Task: estimate the r2SCAN+rVV10 result for Rb2W(O2)4 [P21/c] (remark: or more).
Answer: electron effective mass in the heaviest direction 50 m_0

Task: estimate the r2SCAN+U result for monoclinic CoAl7W8O32 [Cm, #8].
Answer: formation enthalpy -2.55 eV per atom